First-principles data

Within r²SCAN shifted to the HSE06 gap, AsFO₃Rb₂ (#62) is found to have a refractive index at long wavelengths of 1.55, an electronic permittivity of 2.41, a refractive index at 589 nm of 1.57, a birefringence at long wavelengths of 0.048, a birefringence at 589 nm of 0.051 and a Abbe number of 58.
Within r²SCAN+rVV10 shifted to the HSE06 gap, S₄Sb₂Sr (#9) is found to have a refractive index at long wavelengths of 2.86, an electronic permittivity of 8.18, a refractive index at 589 nm of 3.23, a birefringence at long wavelengths of 0.125, a birefringence at 589 nm of 0.223 and an onset of direct absorption at 1 per μm of 2.45 eV.